compound, case, functional, remark, E_segr vs the solute in its ground-state site in bulk Mo (<0 = bound) [eV]
in-plane Mg diffusion in the Σ5 (310)/[001] symmetric tilt GB of BCC Mo, -, PBEsol, the same calculation in r2SCAN missed its lab check, -0.19
N diffusion along the coincidence interface of Mo(110) with N-terminated WC-type TaN(0001), "15:14 coincidence cell, rotation angle 0.4°, TaN strained by 1.4% and -0.7%", RPBE, the same calculation in r2SCAN missed its lab check; an idealized interface, -1.93
Zr diffusion along the coincidence-site-lattice interface between Mo(110) and Ti-terminated TiN(111), "14:13 coincidence cell, rotation angle 0.8°, TiN strained by 0.2% and -2.7%", PBEsol, the same calculation in r2SCAN missed its lab check; an idealized interface, 0.12